DFT results

r2SCAN ΔSCF on r2SCAN+rVV10 geometries gives a surface Cu atom (bonded to 11 Cu, and to Mo of the adsorbate; 1.1 Å below the adsorbate-free surface's top heavy atom) beside the adsorbed product of the step MoCl5 → MoCl4* + Cl* on pristine copper (110) substrate (adsorbed at an areal density of 0.93/nm²) (remark: its lab check passed, but had no case like this; the product may have lower forms) a Cu 2p3/2 BE (vs. E_F, one-point calibration to experiment) of 932.71 eV, an E_B(Cu 2p3/2) − E_B(substrate Cu 2p3/2) of -0.10 eV, a Cu 2p3/2 core-level shift excluding final-state screening, relative to the same line of the substrate of -0.01 eV and a final-state contribution to the Cu 2p3/2 core-level shift relative to the substrate peak of -0.09 eV.
PBEsol ΔSCF on r2SCAN+rVV10 geometries gives a surface Cu atom (bonded to O, and to Cl of the adsorbate; 0.7 Å below the adsorbate-free surface's top heavy atom) beside reacted SiMe3Cl (split into C3H9Si (on Cu and O) and Cl (on Cu)) on pristine Cu2O (111) facet (adsorbed at an areal density of 0.81/nm²) (remark: its lab check passed, but had no case like this; another termination may be more stable; the surface is metastable, as it has a lower form; includes a rearrangement of the slab; its calibration, in a metal, may not carry over; other products may be lower; less sure for a transition metal in a compound) a Cu 2p3/2 binding energy (referenced to the vacuum level of the adsorbate-free surface, calibrated to one measured line) of 937.66 eV.